Relaxed structures from a DFT study of interstitial Ta in Ga3AlAs4 (P-43m)

They can include metastable forms and reference structures, such as a clean host or a free molecule. Learned potentials proposed many of the starting structures, and made any amorphous part.

A periodic cell (Al6As24Ga18Ta, charge +2, net moment 3 μB), relaxed in HSE06:
49
Lattice="-5.6712 -5.6712 5.6712 -5.6712 5.6712 5.6712 -5.6712 0 -11.3425" pbc="T T T"
As -7.085 -1.397 -9.906
As -7.1 1.439 -7.069
Ga -8.659 -2.695 -5.807
Ga -8.538 2.864 -5.679
Al -5.692 0.042 -5.647
As -9.94 -4.248 -4.245
As -7.1 -1.405 -4.245
As -9.935 1.439 -4.247
Ga -11.379 -2.824 -2.835
Ga -8.512 0.04 -2.838
Ga -2.809 0.046 -2.847
Ga -11.369 2.833 -2.837
Ga -5.527 -2.692 -2.694
As -9.858 -1.476 -1.49
As -7.076 -4.245 -1.407
As -12.783 1.407 -1.389
As -7.097 1.441 -1.419
As -4.171 -1.315 -1.32
As -10.016 4.189 -1.321
Al -11.238 -0.099 -0.116
Ga -8.508 -2.83 0.021
Al -5.702 0.044 0.031
Ga -8.493 2.836 0.025
As -9.937 -4.233 1.428
As -12.752 -1.379 1.41
As -7.114 -1.393 1.417
As -9.954 1.404 1.418
As -4.265 1.444 1.422
As -7.094 4.269 1.423
Ta -12.798 1.463 1.457
Ga -5.715 -2.841 2.813
Ga -2.827 0.047 2.818
Ga -5.69 2.839 2.839
Ga -11.332 -2.808 2.86
Ga -8.53 -0.016 2.871
Ga -14.311 -0.129 2.974
As -4.353 -1.314 4.175
As -7.083 -4.238 4.276
As -9.929 -1.418 4.277
As -7.114 1.432 4.25
As -4.281 4.252 4.256
Ga -8.509 -2.828 5.684
Al -11.325 -0.011 5.682
Al -5.715 0.044 5.699
Ga -8.485 2.825 5.713
Al -5.672 5.661 5.662
As -7.103 -1.399 7.1
As -9.937 1.427 7.101
Ga -8.553 -0.02 8.517

A periodic cell (Al6As24Ga18Ta, charge +1, net moment 2 μB), relaxed in HSE06:
49
Lattice="-5.6712 -5.6712 5.6712 -5.6712 5.6712 5.6712 -5.6712 0 -11.3425" pbc="T T T"
As -7.092 1.426 -7.116
Ga -8.579 -2.691 -5.765
Al -5.672 0.047 -5.693
Ga -8.52 2.838 -5.691
As -9.934 -4.329 -4.258
As -7.096 -1.301 -4.276
As -9.949 1.428 -4.266
Ga -11.353 -2.862 -2.889
Ga -2.826 0.006 -2.871
Ga -5.604 -2.692 -2.791
Ga -8.531 0.041 -2.843
Ga -11.398 2.8 -2.85
As -9.855 -1.511 -1.515
As -4.204 -1.38 -1.375
As -12.77 1.341 -1.417
As -7.102 1.424 -1.424
As -10.023 4.152 -1.345
Al -11.235 -0.127 -0.145
Ga -8.48 -2.865 -0.018
Al -5.7 0.003 -0.004
Ga -8.515 2.8 0.023
As -9.923 -4.243 1.4
As -12.759 -1.377 1.39
As -7.092 -1.437 1.402
As -9.953 1.338 1.384
As -4.267 1.401 1.401
Ta -12.795 1.453 1.426
As -7.098 4.227 1.409
Ga -5.7 -2.886 2.8
Ga -11.35 -2.831 2.823
Ga -8.532 -0.057 2.836
Ga -2.829 0.006 2.807
Ga -5.691 2.8 2.821
Ga -14.317 -0.149 2.969
As -4.326 -1.381 4.181
As -12.761 1.35 4.244
As -7.112 1.386 4.228
As -4.276 4.212 4.235
As -7.088 -4.282 4.254
As -9.93 -1.46 4.251
Al -5.673 5.618 5.646
Ga -8.507 -2.867 5.661
Al -11.337 -0.058 5.656
Al -5.699 0.007 5.673
Ga -8.503 2.782 5.675
As -7.096 -1.434 7.064
As -9.939 1.378 7.073
As -7.107 4.232 7.072
Ga -8.541 -0.059 8.495

A periodic cell (Al6As24Ga18Ta, net moment 1 μB), relaxed in HSE06:
49
Lattice="-5.6712 -5.6712 5.6712 -5.6712 5.6712 5.6712 -5.6712 0 -11.3425" pbc="T T T"
As -7.092 1.419 -7.121
Ga -8.582 -2.713 -5.757
Al -5.676 0.031 -5.691
Ga -8.533 2.811 -5.695
As -9.96 -4.284 -4.269
As -7.1 -1.324 -4.274
As -9.964 1.417 -4.266
Ga -11.354 -2.843 -2.881
Ga -8.524 0.032 -2.853
Ga -2.82 0.006 -2.876
Ga -5.61 -2.714 -2.79
Ga -11.394 2.809 -2.844
Ga -5.672 2.813 -2.838
As -9.874 -1.477 -1.5
As -4.205 -1.382 -1.388
As -12.762 1.354 -1.412
As -7.102 1.414 -1.413
As -9.99 4.184 -1.377
Al -11.281 -0.132 -0.089
Ga -8.491 -2.845 -0.019
Al -5.699 -0.007 -0.003
Ga -8.516 2.811 0.02
As -9.919 -4.253 1.396
As -12.727 -1.473 1.36
As -7.095 -1.429 1.413
As -9.948 1.351 1.375
As -4.267 1.402 1.398
As -7.086 4.23 1.411
Ta -12.816 1.425 1.453
Ga -5.693 -2.877 2.801
Ga -8.543 -0.042 2.826
Ga -2.824 0.004 2.801
Ga -5.69 2.802 2.827
Ga -14.257 -0.161 2.904
As -7.081 -4.283 4.247
As -4.314 -1.378 4.187
As -7.117 1.385 4.233
As -4.273 4.219 4.238
As -9.936 -1.452 4.251
As -12.754 1.392 4.27
Al -11.351 -0.04 5.648
Ga -8.508 -2.865 5.652
Al -5.705 -0.002 5.674
Ga -8.511 2.786 5.677
Al -5.663 5.633 5.658
As -7.113 -1.43 7.066
As -9.94 1.375 7.077
As -7.105 4.234 7.062
Ga -8.529 -0.041 8.508

A periodic cell (Al6As24Ga18Ta, charge -1), relaxed in HSE06:
49
Lattice="-5.6712 -5.6712 5.6712 -5.6712 5.6712 5.6712 -5.6712 0 -11.3425" pbc="T T T"
Ga -8.48 0.011 -8.519
As -7.091 1.432 -7.09
Ga -8.593 -2.774 -5.743
Al -5.675 0.023 -5.672
Ga -8.507 2.845 -5.663
Al -11.351 0.001 -5.648
As -7.079 -1.338 -4.263
As -9.935 1.429 -4.258
As -10.01 -4.277 -4.246
Ga -11.358 -2.836 -2.852
Ga -8.495 0.018 -2.852
Ga -2.828 0.011 -2.875
Ga -14.181 -0.005 -2.817
Ga -11.349 2.83 -2.842
Ga -5.602 -2.766 -2.745
As -9.873 -1.467 -1.485
As -4.198 -1.387 -1.379
As -12.703 1.365 -1.44
As -7.083 1.427 -1.412
As -9.952 4.219 -1.381
As -7.086 -4.263 -1.323
Al -11.254 -0.066 -0.097
Ga -8.509 -2.836 0.006
Al -5.691 -0.002 0.001
Ga -8.491 2.829 0.013
As -9.908 1.356 1.342
As -9.931 -4.24 1.415
As -12.707 -1.415 1.365
As -7.098 -1.408 1.425
As -4.256 1.407 1.409
As -7.066 4.245 1.424
Ta -12.793 1.471 1.46
Ga -5.692 -2.851 2.808
Ga -11.35 -2.826 2.832
Ga -8.531 0.003 2.835
Ga -5.672 2.817 2.843
Ga -14.251 -0.056 2.923
As -7.091 -4.267 4.239
As -4.293 -1.384 4.21
As -9.927 -1.425 4.254
As -7.092 1.402 4.263
As -4.254 4.242 4.25
Ga -8.503 -2.844 5.659
Al -11.329 -0.013 5.671
Ga -8.49 2.809 5.702
As -7.108 -1.416 7.083
As -9.925 1.398 7.098
As -7.08 4.257 7.073
Al -11.335 -0.007 11.322

A periodic cell (Al6As24Ga18Ta, charge +5), relaxed in HSE06 with forces of up to 0.11 eV/Å left:
49
Lattice="-5.6712 -5.6712 5.6712 -5.6712 5.6712 5.6712 -5.6712 0 -11.3425" pbc="T T T"
As -7.069 1.359 -7.116
Ga -8.507 -2.628 -5.673
Ga -8.504 2.656 -5.674
Al -5.668 0.012 -5.64
As -9.942 -4.239 -4.232
As -7.044 -1.408 -4.221
As -9.938 1.359 -4.231
Ga -11.189 3.009 -2.999
Ga -8.454 0.009 -2.831
Ga -2.859 -0.024 -2.826
Ga -11.484 -2.666 -2.684
Ga -5.48 2.672 -2.673
As -7.039 -4.225 -1.392
As -9.836 -1.439 -1.428
As -4.271 -1.411 -1.425
As -12.737 1.439 -1.442
As -7.096 1.417 -1.401
As -9.936 4.233 -1.352
Ga -8.456 -2.841 0.04
Ta -14.173 0.019 -0.006
Al -11.142 0.003 0
Al -5.67 -0.015 -0.004
Al -0.196 0.003 -0.004
Ga -8.476 2.817 0.023
As -9.891 -4.266 1.386
As -12.743 -1.429 1.425
As -7.065 -1.41 1.42
As -1.501 -1.44 1.426
As -4.24 1.413 1.394
As -7.104 4.291 1.408
As -9.888 1.434 1.453
Ga -5.852 2.672 2.665
Ga -5.694 -2.84 2.823
Ga -8.476 -0.023 2.824
Ga -2.883 0.009 2.829
Ga -11.314 2.83 2.842
Ga -14.159 0.003 3.036
As -7.117 -4.237 4.214
As -4.296 -1.407 4.218
As -4.27 4.24 4.247
As -9.905 -1.379 4.261
As -7.113 1.41 4.28
Ga -8.532 -2.855 5.641
Al -5.673 0.013 5.638
Ga -8.551 2.83 5.625
Al -11.341 -0.021 5.67
As -7.077 -1.438 7.019
As -9.968 1.445 7.058
Ga -8.521 0.003 8.303

A periodic cell (Al6As24Ga18Ta, charge +4, net moment 1 μB), relaxed in HSE06:
49
Lattice="-5.6712 -5.6712 5.6712 -5.6712 5.6712 5.6712 -5.6712 0 -11.3425" pbc="T T T"
As -7.071 -1.388 -9.901
As -7.1 1.423 -7.072
Ga -8.644 -2.653 -5.898
Ga -8.555 2.85 -5.709
Al -11.327 5.654 -5.685
Al -5.698 0.047 -5.635
As -9.929 1.429 -4.26
As -9.866 -4.216 -4.245
As -7.119 -1.451 -4.223
As -4.255 1.418 -4.237
Ga -11.358 2.829 -2.86
Ga -11.393 -2.805 -2.815
Ga -2.783 0.05 -2.839
Ga -8.528 0.055 -2.824
Ga -5.455 -2.652 -2.691
As -7.075 -4.213 -1.462
As -9.861 -1.464 -1.481
As -12.8 1.415 -1.379
As -7.091 1.435 -1.425
As -4.146 -1.281 -1.286
As -10.048 4.167 -1.294
Al -11.277 -0.115 -0.101
Ga -8.525 -2.808 0.041
Al -5.709 0.055 0.045
Ga -8.482 2.828 0.018
As -12.753 -1.412 1.415
As -7.118 -1.387 1.416
As -9.994 1.415 1.436
As -4.264 1.453 1.421
As -7.104 4.27 1.416
Ta -12.864 1.485 1.508
Ga -5.72 -2.848 2.808
Ga -2.825 0.055 2.798
Ga -5.694 2.84 2.827
Ga -11.298 -2.823 2.882
Ga -8.534 -0.034 2.886
Ga -14.289 -0.246 2.983
As -4.383 -1.28 4.145
As -7.123 1.441 4.231
As -4.285 4.246 4.248
As -7.064 -4.232 4.294
As -9.925 -1.423 4.291
Ga -8.501 -2.833 5.69
Al -11.321 -0.017 5.68
Al -5.735 0.058 5.694
Ga -8.471 2.821 5.713
As -7.096 -1.4 7.096
As -9.937 1.435 7.094
Ga -8.574 -0.041 8.499

A periodic cell (Al6As24Ga18Ta, charge +3, net moment 2 μB), relaxed in DD-RSH-CAM with forces of up to 0.12 eV/Å left:
49
Lattice="-5.6712 -5.6712 5.6712 -5.6712 5.6712 5.6712 -5.6712 0 -11.3425" pbc="T T T"
As -7.088 -1.392 -9.902
As -7.089 1.437 -7.081
Ga -8.627 -2.627 -5.839
Ga -8.542 2.854 -5.695
Al -11.329 5.648 -5.665
Al -5.696 0.066 -5.636
As -9.944 1.44 -4.252
As -9.873 -4.254 -4.241
As -12.763 -1.391 -4.249
As -7.112 -1.39 -4.238
Ga -11.369 -2.816 -2.848
Ga -8.527 0.064 -2.826
Ga -2.793 0.052 -2.831
Ga -11.385 2.827 -2.841
Ga -5.496 -2.629 -2.732
As -9.855 -1.473 -1.489
As -12.798 1.402 -1.361
As -7.094 1.442 -1.413
As -4.16 -1.298 -1.297
As -10.062 4.166 -1.281
Al -11.254 -0.126 -0.104
Ga -8.492 -2.824 0.013
Al -5.703 0.051 0.037
Ga -8.489 2.836 0.035
As -9.918 -4.237 1.424
As -12.762 -1.394 1.42
As -7.105 -1.393 1.411
As -9.983 1.402 1.422
As -4.268 1.447 1.418
As -7.098 4.278 1.422
Ta -12.828 1.457 1.484
Ga -5.721 -2.855 2.811
Ga -2.833 0.052 2.813
Ga -5.689 2.843 2.831
Ga -11.314 -2.816 2.867
Ga -8.532 -0.034 2.869
Ga -14.322 -0.23 2.99
As -4.383 -1.298 4.159
As -12.747 1.415 4.201
As -7.118 1.433 4.231
As -7.063 -4.24 4.307
As -9.93 -1.42 4.284
As -4.284 4.252 4.259
Ga -8.504 -2.827 5.692
Al -11.33 -0.02 5.675
Al -5.727 0.057 5.692
Ga -8.477 2.817 5.709
As -9.942 1.425 7.089
Ga -8.563 -0.034 8.508

A periodic cell (Al6As24Ga18Ta, charge +2, net moment 3 μB), relaxed in DD-RSH-CAM with forces of up to 0.11 eV/Å left:
49
Lattice="-5.6712 -5.6712 5.6712 -5.6712 5.6712 5.6712 -5.6712 0 -11.3425" pbc="T T T"
As -7.08 -1.392 -9.907
As -7.097 1.437 -7.064
Ga -8.666 -2.69 -5.814
Ga -8.536 2.866 -5.676
Al -5.697 0.04 -5.641
As -9.93 -4.252 -4.247
As -7.097 -1.416 -4.247
As -9.937 1.437 -4.249
Ga -11.377 -2.83 -2.838
Ga -8.509 0.037 -2.843
Ga -2.807 0.049 -2.847
Ga -11.372 2.829 -2.835
Ga -5.519 -2.686 -2.689
As -9.856 -1.479 -1.492
As -12.783 1.405 -1.381
As -7.096 1.438 -1.417
As -4.166 -1.304 -1.31
As -10.027 4.184 -1.31
Al -11.234 -0.102 -0.12
Ga -8.505 -2.836 0.018
Al -5.704 0.047 0.032
Ga -8.494 2.833 0.029
As -9.941 -4.235 1.425
As -12.751 -1.371 1.408
As -7.114 -1.39 1.412
As -9.962 1.402 1.418
As -4.267 1.444 1.42
As -7.092 4.273 1.419
Ta -12.793 1.457 1.452
Ga -5.718 -2.84 2.811
Ga -2.826 0.05 2.817
Ga -5.691 2.841 2.839
Ga -11.334 -2.806 2.859
Ga -8.533 -0.015 2.869
Ga -14.317 -0.137 2.981
As -4.364 -1.303 4.17
As -7.078 -4.24 4.282
As -9.932 -1.415 4.279
As -12.744 1.422 4.254
As -7.113 1.43 4.251
As -4.283 4.255 4.26
Ga -8.508 -2.826 5.685
Al -11.327 -0.008 5.678
Al -5.718 0.048 5.7
Ga -8.483 2.826 5.715
Al -5.668 5.664 5.664
As -7.099 -1.396 7.099
As -9.941 1.425 7.098
Ga -8.553 -0.018 8.518

A periodic cell (Al6As24Ga18Ta, charge +1, net moment 2 μB), relaxed in DD-RSH-CAM:
49
Lattice="-5.6712 -5.6712 5.6712 -5.6712 5.6712 5.6712 -5.6712 0 -11.3425" pbc="T T T"
As -7.089 1.425 -7.112
Ga -8.589 -2.687 -5.774
Al -5.677 0.045 -5.688
Ga -8.519 2.839 -5.688
As -9.924 -4.33 -4.263
As -7.094 -1.316 -4.278
As -9.951 1.426 -4.267
Ga -11.35 -2.866 -2.894
Ga -2.825 0.009 -2.871
Ga -5.594 -2.687 -2.783
Ga -8.527 0.038 -2.847
Ga -11.402 2.798 -2.848
As -9.853 -1.514 -1.517
As -4.198 -1.37 -1.364
As -12.772 1.34 -1.408
As -7.101 1.422 -1.422
As -10.033 4.148 -1.335
Al -11.232 -0.131 -0.148
Ga -8.476 -2.869 -0.021
Al -5.701 0.006 -0.002
Ga -8.516 2.798 0.028
As -9.927 -4.245 1.396
As -12.758 -1.372 1.388
As -7.092 -1.433 1.398
As -9.962 1.338 1.386
Ta -12.791 1.445 1.422
As -4.269 1.401 1.399
As -7.095 4.232 1.405
Ga -5.703 -2.887 2.797
Ga -11.353 -2.829 2.822
Ga -8.534 -0.056 2.836
Ga -2.828 0.008 2.807
Ga -5.692 2.802 2.82
Ga -14.321 -0.157 2.974
As -4.338 -1.37 4.175
As -12.754 1.35 4.234
As -7.111 1.385 4.229
As -4.277 4.214 4.238
As -7.083 -4.284 4.259
As -9.933 -1.458 4.253
Al -5.668 5.62 5.647
Ga -8.506 -2.866 5.661
Al -11.338 -0.055 5.653
Al -5.701 0.011 5.674
Ga -8.501 2.782 5.678
As -7.093 -1.43 7.064
As -9.942 1.375 7.07
As -7.102 4.237 7.07
Ga -8.541 -0.057 8.496

A periodic cell (Al6As24Ga18Ta, net moment 1 μB), relaxed in DD-RSH-CAM with forces of up to 0.10 eV/Å left:
49
Lattice="-5.6712 -5.6712 5.6712 -5.6712 5.6712 5.6712 -5.6712 0 -11.3425" pbc="T T T"
As -7.088 1.419 -7.117
Ga -8.591 -2.709 -5.765
Al -5.68 0.029 -5.687
Ga -8.532 2.813 -5.691
As -9.95 -4.289 -4.273
As -7.096 -1.339 -4.277
As -9.966 1.415 -4.267
Ga -11.351 -2.847 -2.886
Ga -8.519 0.029 -2.858
Ga -2.819 0.009 -2.876
Ga -5.601 -2.708 -2.782
Ga -11.398 2.807 -2.842
Ga -5.675 2.816 -2.839
As -9.871 -1.48 -1.503
As -4.2 -1.372 -1.377
As -12.764 1.355 -1.403
As -7.101 1.412 -1.411
As -10 4.18 -1.366
Al -11.275 -0.136 -0.096
Ga -8.487 -2.851 -0.023
Al -5.7 -0.005 0
Ga -8.518 2.809 0.023
As -9.922 -4.254 1.393
As -12.728 -1.462 1.36
As -7.096 -1.426 1.409
Ta -12.807 1.418 1.445
As -9.958 1.352 1.376
As -4.269 1.402 1.396
As -7.084 4.233 1.408
Ga -5.696 -2.878 2.798
Ga -8.546 -0.041 2.825
Ga -2.823 0.007 2.8
Ga -5.691 2.803 2.827
Ga -14.263 -0.167 2.91
As -4.326 -1.368 4.182
As -7.116 1.383 4.233
As -4.275 4.22 4.241
As -7.076 -4.286 4.252
As -9.94 -1.45 4.253
As -12.748 1.388 4.258
Al -11.352 -0.039 5.646
Ga -8.508 -2.864 5.652
Al -5.708 0.001 5.675
Ga -8.508 2.785 5.68
Al -5.659 5.634 5.66
As -7.11 -1.427 7.066
As -9.944 1.371 7.074
As -7.101 4.238 7.061
Ga -8.529 -0.04 8.511

A periodic cell (Al6As24Ga18Ta, charge -1), relaxed in DD-RSH-CAM:
49
Lattice="-5.6712 -5.6712 5.6712 -5.6712 5.6712 5.6712 -5.6712 0 -11.3425" pbc="T T T"
Ga -8.478 0.014 -8.52
As -7.088 1.432 -7.084
Ga -8.6 -2.769 -5.752
Al -5.68 0.02 -5.668
Ga -8.506 2.848 -5.659
Al -11.353 0.003 -5.646
As -9.995 -4.281 -4.251
As -7.076 -1.355 -4.267
As -9.937 1.425 -4.259
Ga -11.354 -2.842 -2.856
Ga -8.49 0.014 -2.857
Ga -2.827 0.014 -2.877
Ga -14.18 -0.003 -2.815
Ga -11.353 2.828 -2.84
Ga -5.592 -2.761 -2.739
As -9.871 -1.469 -1.488
As -4.192 -1.377 -1.37
As -12.706 1.369 -1.43
As -7.081 1.424 -1.41
As -9.963 4.213 -1.369
As -7.079 -4.267 -1.338
Al -11.249 -0.068 -0.102
Ga -8.505 -2.842 0.001
Al -5.692 0 0.003
Ga -8.491 2.827 0.016
As -9.918 1.36 1.345
As -9.937 -4.241 1.412
As -12.709 -1.403 1.367
As -7.1 -1.405 1.421
As -4.258 1.406 1.407
As -7.063 4.249 1.42
Ta -12.786 1.461 1.452
Ga -5.695 -2.851 2.805
Ga -11.354 -2.823 2.832
Ga -8.534 0.006 2.834
Ga -5.672 2.818 2.843
Ga -14.258 -0.064 2.931
As -7.088 -4.27 4.243
As -4.303 -1.374 4.204
As -9.929 -1.423 4.256
As -7.09 1.399 4.264
As -4.256 4.243 4.253
Ga -8.503 -2.843 5.66
Al -11.329 -0.012 5.668
Ga -8.488 2.808 5.705
As -7.105 -1.414 7.084
As -9.928 1.395 7.095
As -7.074 4.261 7.071
Al -11.331 -0.006 11.322

A periodic cell (Al6As24Ga18Ta, charge +5), relaxed in DD-RSH-CAM with forces of up to 0.14 eV/Å left:
49
Lattice="-5.6712 -5.6712 5.6712 -5.6712 5.6712 5.6712 -5.6712 0 -11.3425" pbc="T T T"
As -7.063 1.354 -7.117
Ga -8.507 -2.63 -5.673
Ga -8.504 2.651 -5.674
Al -5.668 0.012 -5.639
As -9.947 -4.24 -4.23
As -7.041 -1.407 -4.223
As -9.944 1.354 -4.23
Ga -11.193 3.006 -2.995
Ga -8.453 0.009 -2.832
Ga -2.861 -0.021 -2.826
Ga -11.48 -2.669 -2.687
Ga -5.485 2.676 -2.677
As -9.836 -1.437 -1.425
As -4.275 -1.406 -1.422
As -12.732 1.439 -1.443
As -7.095 1.416 -1.399
As -9.942 4.232 -1.346
Ga -8.454 -2.841 0.039
Ta -14.173 0.017 -0.006
Al -11.145 0.003 -0.001
Al -5.67 -0.012 -0.004
Al -0.193 0.002 -0.003
Ga -8.474 2.819 0.025
As -9.896 -4.264 1.381
As -12.737 -1.432 1.426
As -7.062 -1.405 1.417
As -1.501 -1.438 1.424
As -4.241 1.411 1.391
As -7.1 4.297 1.41
As -9.892 1.431 1.451
Ga -5.846 2.676 2.668
Ga -5.694 -2.84 2.822
Ga -8.473 -0.021 2.824
Ga -2.884 0.008 2.83
Ga -11.314 2.83 2.842
Ga -14.16 0 3.038
As -7.114 -4.239 4.216
As -4.299 -1.406 4.221
As -4.276 4.237 4.247
As -9.909 -1.373 4.259
As -12.706 1.443 4.281
As -7.109 1.412 4.285
Ga -8.534 -2.853 5.638
Al -5.672 0.013 5.637
Ga -8.554 2.831 5.626
Al -11.341 -0.021 5.67
As -7.07 -1.439 7.013
As -9.972 1.442 7.057
Ga -8.519 -0.001 8.302

A periodic cell (Al6As24Ga18Ta, charge +4, net moment 1 μB), relaxed in DD-RSH-CAM with forces of up to 0.14 eV/Å left:
49
Lattice="-5.6712 -5.6712 5.6712 -5.6712 5.6712 5.6712 -5.6712 0 -11.3425" pbc="T T T"
As -7.065 -1.383 -9.902
As -7.097 1.42 -7.068
Ga -8.651 -2.646 -5.904
Ga -8.552 2.852 -5.705
Al -5.703 0.045 -5.628
As -9.931 1.427 -4.262
As -9.857 -4.221 -4.249
As -7.117 -1.459 -4.225
As -12.763 -1.397 -4.246
As -4.259 1.416 -4.24
Ga -11.361 2.824 -2.857
Ga -11.388 -2.812 -2.82
Ga -8.524 0.051 -2.829
Ga -2.781 0.052 -2.838
Ga -5.448 -2.645 -2.685
As -7.07 -4.218 -1.471
As -9.858 -1.468 -1.484
As -12.801 1.41 -1.371
As -7.09 1.432 -1.424
As -4.142 -1.27 -1.274
As -10.06 4.162 -1.281
Al -11.272 -0.12 -0.107
Ga -8.521 -2.816 0.036
Al -16.993 -0.015 -0.01
Al -5.712 0.058 0.046
Ga -8.484 2.824 0.022
As -12.751 -1.403 1.413
As -7.119 -1.384 1.411
As -10.002 1.411 1.434
As -4.267 1.453 1.419
As -7.103 4.274 1.411
Ta -12.856 1.479 1.501
Ga -5.722 -2.848 2.805
Ga -2.824 0.057 2.798
Ga -5.695 2.844 2.826
Ga -11.301 -2.821 2.879
Ga -8.537 -0.033 2.884
Ga -14.296 -0.252 2.991
As -4.395 -1.269 4.141
As -7.121 1.44 4.231
As -7.059 -4.234 4.301
As -9.93 -1.42 4.292
As -4.286 4.249 4.252
Ga -8.5 -2.831 5.69
Al -11.324 -0.014 5.676
Al -5.738 0.061 5.695
Ga -8.469 2.822 5.715
As -9.941 1.433 7.089
Ga -8.573 -0.039 8.499

A periodic cell (Al6As24Ga18Ta, atomic moments summing to 0.7 μB), relaxed in r2SCAN:
49
Lattice="-5.6712 -5.6712 5.6712 -5.6712 5.6712 5.6712 -5.6712 0 -11.3425" pbc="T T T"
As -7.07 1.444 -7.123
Ga -8.569 -2.697 -5.746
Al -5.647 0.054 -5.704
Ga -8.511 2.839 -5.704
As -9.965 -4.249 -4.282
As -7.068 -1.291 -4.283
As -9.934 1.444 -4.268
Ga -11.34 -2.812 -2.881
Ga -2.807 0.035 -2.873
Ga -8.495 0.054 -2.861
Ga -5.605 -2.707 -2.772
Ga -11.355 2.838 -2.842
As -9.851 -1.449 -1.501
As -4.189 -1.365 -1.395
As -12.741 1.384 -1.415
As -7.077 1.44 -1.42
As -9.94 4.225 -1.393
Al -11.251 -0.11 -0.092
Ga -8.477 -2.814 -0.007
Al -5.673 0.02 -0.006
Ga -8.491 2.839 0.015
As -12.689 -1.458 1.343
As -9.902 -4.23 1.394
As -7.068 -1.399 1.413
Ta -12.788 1.449 1.447
As -9.922 1.382 1.382
As -4.245 1.426 1.402
As -7.073 4.255 1.42
Ga -11.313 -2.826 2.836
Ga -5.673 -2.845 2.805
Ga -8.514 -0.015 2.827
Ga -2.8 0.029 2.801
Ga -5.666 2.831 2.826
Ga -14.211 -0.107 2.893
As -7.065 -4.25 4.247
As -4.286 -1.355 4.193
As -7.093 1.418 4.232
As -4.254 4.248 4.234
As -9.912 -1.418 4.254
As -12.72 1.42 4.305
Ga -8.493 -2.835 5.654
Al -11.318 -0.02 5.672
Al -5.68 0.029 5.672
Ga -8.482 2.819 5.678
As -7.09 -1.398 7.059
As -9.911 1.414 7.084
As -7.079 4.255 7.071
Ga -8.508 -0.013 8.505
Al -11.325 -0.015 11.324
